[DFT-PBE] MgZn4S5 in I-4m2, tetragonal: electron effective mass = 0.19 mₑ
[TPSS] SnSiO4 in Imm2, orthorhombic: electron effective mass = 0.74 mₑ
[DFT-r2SCAN] KSrCO3F in P-6m2, +4.5% uniaxial strain along [0001], other dimensions held: electron effective mass = 0.62 mₑ
[PBE+D3(BJ)] Cd2ZnCl6 in P-3m1, trigonal, uniaxial strain ∥ [11-20]: +3%: electron effective mass = 0.37 mₑ
[rev-vdW-DF2] SnZnO2 in P4mm, tetragonal (remark: doubtful): electron effective mass = 0.32 mₑ
[DFT-PBEsol] In6AlP5As2 in R3m, rhombohedral: electron effective mass = 0.04 mₑ
[SCAN] LN in C2/m, monoclinic, uniaxial strain ∥ [100]: +1.6% (remark: doubtful): electron effective mass = 2.55 mₑ
[r²SCAN+D3(BJ)] MgCdZnS3 in P3m1, trigonal, +1.2% (0001) biaxial strain: electron effective mass = 0.21 mₑ